Formula  experiment  Functional  Effective mass of electrons [m_0]
B1 barium oxide  BaO (phase not stated): electron mass 0.86 m_e (500 to 700 K, polaron, Hall mobility)  DFT-PBEsol  0.49